* HfZrO₄ (Cmmm): SevenNet-0 (machine-learned potential) total energy with respect to the P-4m2 structure -17.86 meV atom⁻¹
* ScTaO₄ (C2/c): SevenNet-l3i5+D3(BJ) (machine-learned potential) total energy with respect to the P-4m2 structure -101.6 meV atom⁻¹
* CdZnTe₂ (I-42d): PET-MAD-S 1.6 (machine-learned potential) total energy with respect to the P-4m2 structure -5.94 meV atom⁻¹
* HfZrS4 (I41/a): PBEsol total energy with respect to the P-4m2 structure -5.76 meV atom⁻¹
* AlTaO4 (I41/a): PBEsol (remark: doubtful: it includes the strain energy of another functional's geometry) total energy with respect to the P-4m2 structure -146.8 meV atom⁻¹
* M'-YTaO4 (P2/c): PBE total energy with respect to the P-4m2 structure -234.6 meV atom⁻¹
* HfSnO4 (Cmmm): PBE total energy with respect to the P-4m2 structure -85.06 meV atom⁻¹
* CdZnSe₂ (R3m): PBE+D4 total energy with respect to the P-4m2 structure 11.92 meV atom⁻¹
* M'-LuTaO₄ (P2/c): SevenNet-0 (machine-learned potential) (remark: doubtful: it relaxed to a cell whose proportions differ from the given one's by over 8%) total energy with respect to the P-4m2 structure -193.5 meV atom⁻¹
* HfTiO4 (P21/c): RPBE (remark: doubtful: it includes the strain energy of another functional's geometry) total energy with respect to the P-4m2 structure -106.3 meV atom⁻¹
* Cd₂SeTe (R3m): LDA total energy with respect to the P-4m2 structure 4.24 meV atom⁻¹
* YNbO₄ (P-1): rSCAN (remark: doubtful: it includes the strain energy of another functional's geometry) total energy with respect to the P-4m2 structure -202.8 meV atom⁻¹
* HfZrSe₄ (Cmmm): PBEsol total energy with respect to the P-4m2 structure -115.3 meV atom⁻¹
* BiNbO4 (Pnna): PBEsol total energy with respect to the P-4m2 structure -228.8 meV atom⁻¹